Simulation summary

Formula, Symmetry, Method, Density of states within about 0.4 eV of the Fermi level [states/eV per atom], Spin polarisation near the Fermi level [%], Largest spin moment on one atom [μB]
Fe5Al6, "Immm, no. 71", MGGAC, 0.588, -35.67, 2.313